OsCuCa2O6 (P-1, no. 2) | r²SCAN+U | formation energy from the elements -2.06 eV atom⁻¹
TiZrZn2N4 (P3m1, no. 156) | PBEsol | formation energy from the elements -0.94 eV atom⁻¹
SnZnO2 (Cmc21, no. 36) | r²SCAN+rVV10 | minimum directional electron effective mass 0.31 m_0 | largest principal value of the conduction-band effective mass tensor 0.89 m_0 | vertical energy gap from the conduction band edge to the next band up 1.89 eV | minimum energy separation to the next conduction band for states near the CBM 1.63 eV | abs(E_c↑ − E_c↓) 0.00 eV | lowest hole effective mass in any crystal direction 0.75 m_0
IrBiS (P213, no. 198), temperature: 300 | Boltzmann equation in r²SCAN+rVV10 | Tr(κ_L)/3 at 300 K from DFT (r2SCAN) and the Boltzmann transport equation 18.53 W/(m K) | minimum principal component of κ_ph(300 K) from the BTE at the r²SCAN level 18.53 W/(m K) | highest-to-lowest directional ratio of lattice thermal conductivity κ_l at 300 K obtained by solving the BTE with r2SCAN force constants 1.00 | r2SCAN BTE mode-averaged phonon linewidth normalized by frequency at 300 K 0.20 % | relative coherence contribution to the lattice thermal conductivity at 300 K (BTE, r2SCAN) 0.00 %
Zn3Ta2Se3 (Pmc21), (100) surface | r²SCAN | specific surface energy 0.25 J/m²
MgP4 (P21/c, no. 14) | r²SCAN+rVV10 | density 2.53 g/cm³ | formation energy ΔE_cp relative to the most competing phases -110 meV atom⁻¹ | E_coh per atom 3.61 eV atom⁻¹; vs observed: density 2.56 g/cm³ (CdP4 type, powder, directly measured density)
WTaNaKO6 (R3m, no. 160) | r²SCAN | formation energy from the elements -2.60 eV atom⁻¹
Zr6ScN8 (Fm-3m, no. 225) | r²SCAN with the coupling to phonons | r2SCAN electronic specific heat coefficient γ, including any spin-orbit correction 8.08 mJ/(mol K²)